DFT results

α-cristobalite SiO$_2$(101) surface with 4.9 Si-CH$_3$ groups per nm², F atom (bonded to C of the surface) of reacted F2 (split into CH3F (with CH3 from the slab, with no bond to the surface) and F (on Si)), adsorption density 0.61 nm⁻²
functional: r2SCAN ΔSCF on r2SCAN+rVV10 geometries
remark: its lab check passed, but had no case like this; other products may be lower
core-level F 1s binding energy (from the vacuum level of the adsorbate-free surface, calibrated to one measured line): 691.45 eV